We ran rev-vdW-DF2//r2SCAN+rVV10 on the reaction OH(surface) + 1/2 F2(g) → F(surface) + 1/2 O2(g) + 1/2 H2(g) on hydroxylated anatase TiO2(001) (4.7 terminal OH nm⁻²) after exchange of 1.6 OH nm⁻² for F (1.28 nm² cell) (remark: not checked against measurements; a rebuilt layer, which a real surface needn't reach) and found that its mean energy of reaction for building up this coverage from zero is -0.70 eV.
When the decomposition of surface-bound MoO(C6H6) to surface-bound Mo(C6H6) and oxygen adatom on Mo(111) is calculated with harmonic transition-state theory on optB88-vdW//rev-vdW-DF2 (remark: the same calculation in rev-vdW-DF2 missed its lab check on barriers), the log10 of the rate constant of the forward reaction in s⁻¹ at 200 °C is 5.7, the log10 of the rate constant of the forward reaction in s⁻¹ at 300 °C is 7.0, the log10 of the rate constant of the forward reaction in s⁻¹ at 400 °C is 7.9 and the log10 kb (s⁻¹ per site, unit coverages) at 300 °C is 6.3.
We ran GGA-PBEsol on the densely packed, square-faceted A step on the (111) facet of CoSi2 (fluorite structure, unreconstructed, terrace ending in a whole Si-Co-Si layer, one layer high, from the vicinal (112) surface with terraces 8.7 Å wide, third lowest-energy edge termination in PBEsol at midway chemical potentials, whose least coordinated atom is Co with 4 neighbours, with 1 fewer Si atom per period than the crystal and its terraces would have) (remark: such dipoles came out smaller than the few measured ones) and found that its step dipole moment per repeat unit (positive when it reduces the work function) is 0.597 D.
We ran LC-ωPBE-D3(BJ)/SMD//B3LYP-D4 on Si-Si oxidation in the Si(OH)3-SiH3 silicon cluster model by H2O2(aq) (4 further explicit waters, etchant at 1 mol/L, multistep oxidation) (remark: this method missed its lab check) and found that its ΔG‡ at 25 °C (maximum rise in G from the reactants or any prior minimum) is 113.7 kJ/mol and its log10 of the Eyring rate constant per bond (s⁻¹) at 25 °C and 1 M etchant is -7.1.
When polar orthorhombic (Pca21) HfO2 with Ba on 3.12% of the cation sites and compensating vacancies on 1.56% of the O sites ((001) film at 0% biaxial strain, one quasi-random Hf31BaO63 cell, uniform polarization reversal with oxygen crossing the cation planes, through Pbcm) is calculated with HSE06 on r2SCAN+rVV10 geometries (remark: not checked against measurements), the energy barrier to polarisation reversal, ΔEb is 185.9 meV per formula unit.
When an O atom (in C4H10AlO; bonded to C and Al; accepting 3 H bonds from N) of the adsorbed product of the step N-H* + AlMe2(OiPr) → N-AlMe(OiPr)* + CH4 on β-Si3N4(0001) with 6.0 NH2 and 6.0 NH per nm² (coverage 0.67 per nm²) is calculated with PBEsol ΔSCF on r2SCAN+rVV10 geometries (remark: not checked against measurements; the product may have lower forms), the O 1s binding energy shift relative to O bonded to C and Al in gas-phase AlMe2(OiPr) is -2.03 eV.
We ran harmonic transition-state theory on RPBE//rev-vdW-DF2 on CH3CH2OH* + Cl* -> CH3CH2O* + HCl* on Ni (111) and found that its log10 of the forward reaction rate per site in s⁻¹ at unit coverages and 200 °C is 0.9, its log10 of the forward reaction rate per site in s⁻¹ at unit coverages and 300 °C is 3.0, its log10 of the forward reaction rate per site in s⁻¹ at unit coverages and 400 °C is 4.5 and its log10 kb (s⁻¹ per site, unit coverages) at 300 °C is 10.1.
When an O vacancy with added 2 H near the interface of amorphous Al2O3 on amorphous In3GaZn2O8 (0.4 Å into the amorphous In3GaZn2O8 from interface 1) is calculated with HSE06 (remark: one site in one model; a lower structure may be missing; not checked against measurements), the E_bind(2 H) referenced to free atoms, positive for binding, q = +2 for both initial and final states is 5.29 eV.
When a Cl atom (in C3H7Cl2HfO; bonded to Hf; accepting an H bond from O; one of 2 alike) of the adsorbed product of the step O-HfCl3* + iPrOH → O-HfCl2(OiPr)* + HCl (earlier: HfCl4 binds at O-H and loses Cl as HCl) on (101) face of alpha-cristobalite SiO2 carrying 4.9 hydroxyls per square nanometre as single silanols (coverage 0.61 per nm²) is calculated with PBEsol ΔSCF on r2SCAN+rVV10 geometries (remark: its lab check passed, but had no case like this; the product may have lower forms), the EB(Cl 2p3/2) (adsorbate-free surface E_vac = 0, calibrated to one experimental line) is 204.77 eV.
We ran HSE06-D3//r2SCAN+rVV10 on O2 adsorption on clean P6_3mc ZnO(10-10) (coverage 0.75 per nm², intact) (remark: not checked against measurements) and found that its Ead (negative values indicate attraction to the surface) is -0.14 eV.
When 3C-SiC (F-43m) with P on 3.12% of the C sites (1.5×10²¹ cm⁻³) (periodic array of neutral dopants, at the undoped r2SCAN lattice, no spin-orbit coupling) is calculated with r²SCAN (remark: not checked against measurements), the Fermi level position above the CBM (pristine host, same electron density, compensating jellium) is 0.644 eV.
When gaseous AlH(SiMe3)⁻ (singlet, anion of: hydrido(trimethylsilyl)aluminium) is calculated with ωB97X-D3(BJ), the net Hirshfeld charge on the Al atom is -0.32 e, the Hirshfeld atomic charge of the terminal H on the Al centre is -0.25 e and the Hirshfeld charge on the trimethylsilyl ligand is -0.43 e.
We ran HSE06 on r2SCAN+rVV10 geometries on layered hexagonal (held flat) GaN with Sc on 41.7% of the cation sites (clamped to the wurtzite phase's (0001) plane at -2% biaxial strain, one quasi-random Ga28Sc20N48 cell) (remark: this method missed its lab check) and found that its calculated band gap (counting any defect levels) is 3.30 eV.
When the gas-phase transition state [MoCl5···Si(OH)(OSiH3)3]‡ leading to Mo(OSi(OSiH3)3)Cl4 + HCl (doublet path; second reactant: a molecular model of a lone silanol; surface modeled: silica) is calculated with ωB97X-D3(BJ), the interatomic distance R(Mo-Cl) of the cleaving bond is 2.62 Å, the order of the breaking molybdenum-chlorine bond from Mayer analysis is 0.59, the interatomic distance R(H-O) of the cleaving bond is 1.28 Å, the order of the breaking hydrogen-oxygen bond from Mayer analysis is 0.30, the length of the developing molybdenum–oxygen bond is 1.97 Å and the Mayer bond order between the bond-forming Mo and O atoms is 0.66.
We ran r2SCAN+rVV10 on baddeleyite-type TiO2 with 5 Zr for Ti in 8 formula units (one quasi-random cell, stress-free, space group P1) (remark: not checked against measurements; the baddeleyite-type cell's phonons weren't tested) and found that its shortest crystallographic axis length is 5.026 Å, its length of the second-longest cell vector is 5.054 Å, its longest unit-cell edge is 5.326 Å, its formula unit volume Vfu is 33.43 Å³ and its greatest distance of any atom from its ideal site is 0.36 Å.
When the Ti_Ni substitutional defect at the (011) twin boundary in MnP-type NiSi (one solute atom per 0.66 nm²) is calculated with GGA-PBEsol (remark: not checked against measurements), the Rice-Wang ΔW_sep per solute, most favorable free-surface site on either side of the fracture (< 0 embrittling) is -0.66 eV.
We ran r2SCAN+rVV10 on AbC CbA-stacked bilayer HfS2 with antiparallel layer orientation (at -4% biaxial strain, sites lettered from the bottom, anions in capitals) (remark: not checked against measurements) and found that its relative stacking energy (AbC AcB set to zero) is 60.12 meV per unit cell and its interlayer spacing d (between the facing atomic planes) is 3.554 Å.
We ran PBE0-D3(BJ)//ωB97X-D3(BJ) on the gas-phase dissociative ionization e⁻ + GaMe2(OCH2CF3) → GaMe2⁺ + OCH2CF3 + 2 e⁻ (remark: not checked against measurements) and found that its reaction threshold energy from thermochemistry at 0 K is 10.01 eV.
When H3PO4-mediated Si–O bond scission in the SiO2 model cluster Si(OSiH3)(OH)F-OSiH3 in water (3 further explicit waters, etchant at 1 mol/L, associative path) is calculated with r2SCAN-D4/SMD//B3LYP-D4 (remark: this method missed its lab check; in ωB97M-V/SMD it lies below a neighboring minimum, so is no barrier from that side), the relative Gibbs energy of TS1 (Si-O formation, 25 °C, separated reactants taken as zero) is 30.8 kJ/mol.
When v_{Si}-Ga_{Si} in diamond cubic Si [Fd-3m, No. 227] (charge +1) is calculated with r²SCAN (remark: such values missed their lab check; one k-point can split like atoms by about 0.3 eV; the frozen core may make Si's shifts 10 to 20% too large), the ΔEB(Si 2p) relative to the perfect crystal (initial state, mean of 3 atoms 2.9 Å from the defect centre) is -0.01 eV, the ΔEB(Si 2p) relative to the perfect crystal (initial state, mean of 3 atoms 3.0 Å from the defect centre) is 0.74 eV, the ΔEB(Si 2p) relative to the perfect crystal (initial state, mean of 6 atoms 4.0 Å from the defect centre) is 0.32 eV and the ΔEB(Si 2p) relative to the perfect crystal (initial state, mean of 3 atoms 4.8 Å from the defect centre) is 0.18 eV.
When a Zn atom (bonded to 5 O at 1.99 to 2.22 Å) in amorphous In-Ga-Zn oxide (In:Ga:Zn = 2:3:1) (defect-free, quenched sample 2) is calculated with LAK on r2SCAN geometries (remark: such values missed their lab check; a learned potential made the glass), the ⁶⁷Zn NMR quadrupolar coupling parameter C_Q is 27.9 MHz.
We ran r²SCAN on an interstitial Cl atom in a stack of amorphous Al2O3 between two Mo(110) electrodes, with 6.2 excess O atoms per nm² (2.2 Å from the electrode's outer plane at interface 1, 8.9×10¹³ per cm²) (remark: one site in one model; includes another atom's leaving its site) and found that its number of electrons transferred from the defect to the electrode (Bader) is -0.40, its nearest-neighbour distance of the Cl atom (Cl–Al) is 2.22 Å and its chlorine Bader charge is -0.85 e.
When an In atom (neighbours O at 2.08, 2.15, 2.19, 2.24 and 2.30 Å; nearest metal Zn at 3.08 Å; 2.65 Å from the defect) at interstitial H (charge +1; as a hydroxyl; nearest metals Zn at 2.4 Å, In at 2.6 Å, In at 2.7 Å, Zn at 2.9 Å and Zn at 3.0 Å) in amorphous InGaZnO4 (cooled at 3 K/ps) is calculated with LAK ΔSCF on r2SCAN geometries (remark: not checked against measurements; a learned potential made the glass; without the cell's charged background, about 0.2 eV higher per unit of positive charge), the ΔEB(In 3d) with respect to the pristine-film In average is 0.51 eV.
When face-centered cubic Ir (averaged over orientations, single crystal with fully diffuse surfaces) is calculated with r2SCAN + SOC + a Boltzmann size-effect model, the resistivity at 295 K for a film thickness of 5 nm is 9.11 μΩ-cm, the resistivity at 295 K for a film thickness of 10 nm is 7.21 μΩ-cm, the resistivity at 295 K for a film thickness of 20 nm is 6.22 μΩ-cm and the resistivity at 295 K for a film thickness of 50 nm is 5.66 μΩ-cm.